Computed values

Calculations on an S atom (in C2H5S; bonded to C, and to 3 Mo of the surface) of reacted EtSH (split into C2H5S (on Mo) and H (on Mo)) on Mo(110) with half a monolayer of O adsorbed at three-fold hollows in a (2×1) pattern (at a coverage of 0.89/nm²) with r2SCAN ΔSCF on r2SCAN+rVV10 geometries (remark: not checked against measurements; other products may be lower) yield a core-level S 2p3/2 binding-energy shift (relative to S bonded to H and C in gaseous EtSH, after adding the adsorbate-free surface's work function) of -1.86 eV, an initial-state part of the S 2p3/2 shift (relative to S bonded to H and C in gaseous EtSH, after adding the adsorbate-free surface's work function) of 1.78 eV and a final-state (screening) part of the S 2p3/2 shift (relative to S bonded to H and C in gaseous EtSH, after adding the adsorbate-free surface's work function) of -3.64 eV.